Computed values

| Compound | Case | Theory | Remark | Segregation energy from the film's middle (negative if favorable) [eV per Mg] |
|---|---|---|---|---|
| freestanding HfO2 membrane with (-111) faces and 6 cation layers, derived from the monoclinic P21/c polymorph | clean surfaces, 1 Mg substituting for Hf and 1 O vacancy per 44 Å² cell, dopants in the subsurface (second) cation layer | r²SCAN on r²SCAN+rVV10 geometries | the same calculation in r2SCAN+rVV10 missed its lab check | -0.290 |
| a free-standing (10-10) film of 8 cation layers cut from α (corundum, R-3c) Al2O3 | indexed on a 4.8 × 4.8 × 13.0 Å cell, 2×1 cell, bare, doped with 2 Mg for Al and 1 O vacancy per 123 Å² cell, dopants in the outermost cation layer | r²SCAN on r²SCAN+rVV10 geometries | the same calculation in r2SCAN+rVV10 missed its lab check | -0.563 |